DFT-LDA gives WTi3O8 [#71] (remark: doubtful: it includes the strain energy of another functional's geometry) a heat of formation of -3.2 eV per atom.
PET-OMat-S (machine-learned potential) gives a neutral Cr-on-Te antisite defect (Cr_Te) (next to 3 Cr and 1 In) in InCr3VTe8 [#160] (relative to the pure elements, supercell of 26 atoms) a ΔE_f of 3.0 eV.